V_Hf in o-hafnium oxide (Pca21) (charge -1, spin 1/2, about C1 symmetry, nucleus: Hf with 7 O at 2.02 to 2.40 Å, 2.4 Å from the atom with the most spin) was studied in PBEsol on HSE06 geometries (remark: the state is in doubt; the electron may be partly the host's own; the isotropic part lacks core polarization), where its Hf-177 isotropic HFCC equals -5.02 MHz and its b(¹⁷⁷Hf) in A∥ = a + 2b equals 1.40 MHz.
Within r2SCAN+rVV10, the reaction Mo(MeCp)(CO)2(NO) → O* + C8H7MoNO2* (Mo(MeCp)(CO)2(NO) = dicarbonyl(methylcyclopentadienyl)(nitrosyl)molybdenum) at a full inhibitor layer of acetic acid (bound by AcOH → C2H3O* + O* + ½ H2; 3.9 per nm²) on bare Mo(110) (1.54 nm² cell) (remark: not checked against measurements) is found to have a final-state energy with products adsorbed, relative to reactants at infinite separation of -4.34 eV.
the reaction Ti(N(CH3)2)2(NH2)* → Ti(N(CH3)2)2* + NH2* on N/Ti-terminated TiN(100) was studied in r2SCAN+rVV10//rev-vdW-DF2 (remark: the same calculation in rev-vdW-DF2 missed its lab check), where its reaction barrier measured from the adsorbed reactant equals 1.34 eV.
the elementary step *Al(CH3CH(CH2)CH3)2I → *Al(CH3CH(CH2)CH3)I + *CH3CH(CH2)CH3 over the Al–Sc-terminated Al3Sc (111) facet was studied in rev-vdW-DF2 (remark: this method missed its lab check), where its transition-state level on the energy profile, with the gas-phase reactant as zero equals -1.36 eV.
Interstitial W in monoclinic As2Se3 (P21/c) was studied in DD-RSH-CAM (remark: a lower state may be missing; spin-orbit coupling matters here, and is left out; less sure for a partly filled d or f shell; this method missed its lab check), where its E(0/+) - E_VBM equals 1.03 eV, its E_CBM - E(0/+) equals 1.16 eV, its E(2-/0) - E_VBM equals 1.65 eV and its E_CBM - E(2-/0) equals 0.54 eV.
Within RPBE, Co at the (11-24)[1-100] symmetric tilt grain boundary in hcp Ru (one solute atom per 0.65 nm²) (remark: the same calculation in r2SCAN missed its lab check) is found to have a lowest segregation energy, referenced to a substitutional site in bulk Ru (negative values favour segregation) of -0.31 eV.
Within transition-state theory on ωB97M-V//r2SCAN+rVV10, the reaction [C2H3O2]* + Ru(dmpd)2 → dmpd* + [C2H3O2]Ru(dmpd) (Ru(dmpd)2 = bis(2,4-dimethylpentadienyl)ruthenium) at a full inhibitor layer of acetic acid (bound by AcOH + OH* → C2H3O2* + H2O; 3.4 per nm²), less one molecule per cell, on amorphous SiO2 with 4.1 OH per 100 Å² of surface (1.45 nm² cell, gas at 10 Pa) (remark: not checked against measurements; a higher saddle may lie on the way; a lower path may exist; a spectator ligand has slipped on or left its metal; from a constrained structure, not a true saddle; one patch of a glass that a learned potential made; the slab has a lower form; with estimated vibrations) is found to have a log10 of the net rate per site in s⁻¹ at 150 °C, for this reaction in the absence of competing ones of -41.2, a log10 of the net rate per site in s⁻¹ at 250 °C, for this reaction in the absence of competing ones of -33.6 and a log10 of the net rate per site in s⁻¹ at 350 °C, for this reaction in the absence of competing ones of -28.4.
Within PBE0-D3(BJ)//ωB97X-D3(BJ), the gas-phase dissociative electron attachment e⁻ + PdCp(allyl) → PdCp⁻ (rearranged) + allyl (remark: not checked against measurements) is found to have a thermochemical threshold at 0 K of 1.64 eV.
CCO on O-precovered Rh(211) (5.6 O/nm²) (1.07 nm² cell) was studied in rev-vdW-DF2 (remark: the search may have missed a lower arrangement of the layer), where its net Bader charge of the adsorbate equals -0.50 e, its change in surface work function after adsorption equals 0.31 eV and its largest harmonic frequency of the adsorbed species equals 1739 cm⁻¹.
Within rev-vdW-DF2, the reaction TaCp(CO)3* → TaCp(CO)2* + CO* on Si-terminated TaSi2(10-12) (remark: this method missed its lab check; the surface itself rearranges; the barrier may be far too high, as the path may not begin at the reactant's lowest pose; an earlier saddle may be higher) is found to have a reaction barrier measured from the adsorbed reactant of 0.88 eV.
As_Si in β-silicon nitride (P63/m) (net spin 0 μB at charge -1 and 1 μB at charge -2) was studied in r2SCAN meta-GGA (remark: it has rearranged away from the named sites; one charge is never the lowest (negative U); such energies were too low in their lab check), where its vertical photoionisation energy for electron release from charge state -2 equals 2.35 eV and its photon energy of vertical emission on hole capture at charge -2, if radiative equals 2.64 eV.
The reaction SiH4(g) → SiH3* + H* (dissociative adsorption) at the two atoms of one dimer (bare Ge and bare Ge) on clean Si(001)-(2×1) with its surface layer replaced by Ge (2.36 nm² cell) was studied in r2SCAN+rVV10, where its zero-point energy correction to the activation energy from the adsorbed state equals -0.04 eV, its zero-point vibrational energy (ZPVE) correction to the TS energy, relative to the separated reactants equals -0.01 eV, its zero-point energy correction to the adsorption energy before reaction equals 0.03 eV and its zero-point correction to ΔE_rxn, from the separated reactants to the product equals 0.04 eV.
The reaction AcOH → OAc* + H* (by O-H scission; AcOH = acetic acid) on clean (110) surface of tungsten (1.13 nm² cell) was studied in rev-vdW-DF2//r2SCAN+rVV10 (remark: not checked against measurements), where its final-state energy with products adsorbed, relative to reactants at infinite separation equals -2.72 eV.
Ti(OiPr)4 adsorbed on hydroxylated bixbyite Y2O3(111), with 3.1 bridging OH per nm² (coverage 0.52 per nm², intact) was studied in r2SCAN+rVV10, where its net Bader charge of the adsorbate equals -0.30 e and its shift in the local vacuum level above the surface upon adsorption equals -0.23 eV.
Al(C2H5)2(EtCp) adsorbed on Al/Co-terminated CoAl(110) was studied in RPBE//rev-vdW-DF2 (remark: the same calculation in rev-vdW-DF2 missed its lab check), where its adsorption energy, with more negative values meaning stronger binding equals -0.57 eV and its formation energy referenced to solid Al and gas-phase CH4 and H2 equals 10.68 eV.
rutile TiO2 with 1 Ti replaced by Al and 1 O by F in a supercell of 8 formula units (lowest arrangement found, (001) film at 0% biaxial strain, space group Cm) was studied in DFT-LDA (remark: not checked against measurements), where its calculated bandgap equals 2.04 eV.
Within HSE06 on r2SCAN geometries, an In atom (bonded to 5 O; 2.62 Å from the defect) at interstitial H (charge -1; as a hydroxyl; nearest metals Ga at 2.5 Å, Zn at 2.5 Å, In at 2.6 Å, In at 2.6 Å and Zn at 3.3 Å) in amorphous InGaZnO4 quenched at 3 K/ps (remark: such values missed their lab check, which had only other elements; a learned potential made the glass; it may ionize in a larger cell; metals trap two of the electrons, and in HSE06 such forms are almost never as stable as charge +1) is found to have a QCC C_Q for In-115 of -259 MHz.
the SiH3OH_ads → SiH2OH_ads + H_ads step on the Ru/Si-terminated surface of CsCl-type RuSi(110) was studied in harmonic transition-state theory on optB88-vdW//rev-vdW-DF2 (remark: the same calculation in rev-vdW-DF2 missed its lab check on barriers; it probably has a faster way to split), where its log10 k_fwd (s⁻¹) at 200 °C equals 10.1, its log10 k_fwd (s⁻¹) at 300 °C equals 10.7, its log10 k_fwd (s⁻¹) at 400 °C equals 11.1, its log10 of the reverse rate coefficient in s⁻¹ per surface site at 300 °C, for unit coverages of the reacting species equals 10.2 and its log10 of the reactive sticking coefficient at 300 °C equals 0.0.
the breakdown of surface-bound AlH(CH3)2 to adsorbed AlH(CH3) and CH3 fragments on Al-terminated θ-CuAl2(001) already covered by 2.2 × 10¹⁴ acac ligands/cm² (1.83 nm² cell, acac: acetylacetonate) was studied in rev-vdW-DF2 (remark: this method missed its lab check on clean surfaces' barriers; the surface itself rearranges; the layer rearranges into a lower form than its reference; the layer has a lower arrangement that the search missed; counts from the reactant's rearranged layer), where its reaction barrier measured from the adsorbed reactant equals 0.03 eV.
Within DFT (PBEsol), the band of the symmetric B-H stretch of BH2 bonded to Ge and Si (one mode per cell) at the reacting site after the step B2H6(g) → BH3* + BH3(g) (at the two atoms of one dimer (bare Si and bare Ge)) on otherwise H-covered Si(001)-2×1 (2.4 nm² cell) (remark: not checked against measurements; the product may have lower forms; rough, from few k-points) is found to have an in-plane infrared intensity Ix + Iy per cell of 2.1 km/mol.
Within RPBE, Zn migration by the vacancy mechanism in Nb (Im-3m) (path: the lowest for long-range travel, on Nb's site, paired with a vacancy of Nb) (remark: an unconfirmed saddle; the same calculation in PBEsol missed its lab check) is found to have a minimum eigenvalue of ΔPij = Pij(saddle) − ⟨Pij(ground state)⟩, averaged over orientations, P being the elastic dipole tensor (positive for expansion) of -1.2 eV, an intermediate principal value of the saddle-point elastic dipole tensor relative to the orientation-averaged ground state (positive = expansive) of 3.9 eV and a largest principal value of the saddle-point elastic dipole tensor relative to the orientationally averaged ground-state dipole tensor (positive for lattice expansion) of 3.9 eV.
oxygen vacancy near the Si4O5N2/Si(001) interface (2.8 Å into the amorphous Si4O5N2 from interface 1, at a site bonded to 2 Si) was studied in HSE06 hybrid DFT (remark: one site in one model; one charge is only metastable; this method missed its lab check), where its Fermi energy relative to the Si VBM at which charge states +2 and +1 are equally stable equals -0.28 eV, its depth of the (+2/+1) transition level below the Si conduction band edge equals 1.41 eV, its ε(+2/+1) − E_VBM, a-Si4O5N2 equals 2.12 eV and its (+2/+1) charge transition level below the CBM of amorphous Si4O5N2 equals 3.88 eV.
tetragonal (P42/nmc) HfO2 with Al on 6.25% of the cation sites and Ta on 6.25% of the cation sites (clamped to the polar phase's (001) plane at 0% biaxial strain, in its own lowest orientation, one quasi-random Hf28Al2Ta2O64 cell) was studied in HSE06 on r2SCAN+rVV10 geometries (remark: not checked against measurements; the tetragonal cell is distorted, and is tetragonal only on average), where its calculated bandgap (counting any defect levels) equals 5.46 eV.
cubic SrTl (Pm-3m) (r2SCAN structure) was studied in HSE06 + Boltzmann transport with a constant relaxation time (remark: the same calculation in r2SCAN missed its lab check on Hall coefficients for a constant mean free path), where its ordinary low-field Hall coefficient RH at 295 K (negative for electrons) equals 0.820 ×10⁻¹⁰ m³/C.